Simulation summary

compound	space group	system	functional	result
tetradymite-type Bi2Te2Se	-	Bi 4f7/2 core level	DFT-HSE06	binding energy with respect to the top of the valence band 156.15 eV
luzonite-type Ga0.75Al0.25As	-	As 3d core level, reference: arsenic, in space group 166	DFT-r2SCAN	binding energy with respect to the top of the valence band 40.30 eV; core-electron binding energy shift (ΔCEBE) -1.40 eV; initial-state term of the binding energy shift ΔEB -1.75 eV; screening contribution to the core-level shift 0.34 eV
Gd2Mo2O7	I41/a, #88	O 1s core level	r2SCAN+U	binding energy with respect to the top of the valence band 529.35 eV
Sr2FeO3Br	P4/nmm	O 1s core level	r2SCAN+U	binding energy with respect to the top of the valence band 528.04 eV
Ga3BN4	Cm, #8	N 1s core level	DFT-HSE06	binding energy with respect to the top of the valence band 395.10 eV
K2NiF4-type calcium orthogermanate	-	O 1s core level, reference: IrO2, in space group 136	DFT-r2SCAN	binding energy with respect to the top of the valence band 528.42 eV; core-electron binding energy shift (ΔCEBE) -1.58 eV; initial-state term of the binding energy shift ΔEB -3.47 eV; screening contribution to the core-level shift 1.89 eV
Hf2Pd2AlSb	I-42d, #122	Pd 3d5/2 core level	DFT-HSE06	binding energy with respect to the top of the valence band 335.25 eV
Ba5Nb4O15	P-3m1, #164	Nb 3d core level, reference: niobium, in space group 229	DFT-r2SCAN	binding energy with respect to the top of the valence band 204.45 eV; core-electron binding energy shift (ΔCEBE) 2.15 eV; initial-state term of the binding energy shift ΔEB 0.31 eV; screening contribution to the core-level shift 1.84 eV
Zn2Ge3O8	P4332, #212	Zn 2p core level, reference: zinc, in space group 194	DFT-r2SCAN	binding energy with respect to the top of the valence band 1019.45 eV; core-electron binding energy shift (ΔCEBE) -2.35 eV; initial-state term of the binding energy shift ΔEB -4.60 eV; screening contribution to the core-level shift 2.25 eV
AgSnO(AsO4)	C2/c, #15	Sn 3d5/2 core level	DFT-HSE06	binding energy with respect to the top of the valence band 482.28 eV
inverse spinel nickel aluminate	Imma, #74	O 1s core level	r2SCAN+U	binding energy with respect to the top of the valence band 529.51 eV
ZrSe3	P21/m	Zr 3d core level, reference: zirconium, in space group 194	DFT-r2SCAN	binding energy with respect to the top of the valence band 180.04 eV; core-electron binding energy shift (ΔCEBE) 1.24 eV; initial-state term of the binding energy shift ΔEB 0.57 eV; screening contribution to the core-level shift 0.67 eV
gallium vanadate	Cmcm, #63	V 2p3/2 core level	DFT-HSE06	binding energy with respect to the top of the valence band 513.97 eV
magnesium bismuthate	P42/mnm, #136	Bi 4f7/2 core level	DFT-HSE06	binding energy with respect to the top of the valence band 154.73 eV
KAs4O6Br	P6/mmm	Br 3d core level, reference: BiOBr, in space group 129	DFT-r2SCAN	binding energy with respect to the top of the valence band 66.57 eV; core-electron binding energy shift (ΔCEBE) 0.27 eV; initial-state term of the binding energy shift ΔEB 0.01 eV; screening contribution to the core-level shift 0.26 eV
kagome-staircase nickel orthovanadate	-	O 1s core level	r2SCAN+U	binding energy with respect to the top of the valence band 528.41 eV